Calculated properties

- Ba2Fe2Al2H13 (No. 1), element: Fe: r2SCAN, contact part Fermi contact hyperfine field at Fe 0.60 T
- AgFeCl5 (No. 2), element: Fe: r2SCAN+rVV10, contact part Fermi contact hyperfine field at Fe 18.1 T
- Fe2SiO6 (No. 149), element: Fe: r2SCAN, contact part Fermi contact hyperfine field at Fe 27.7 T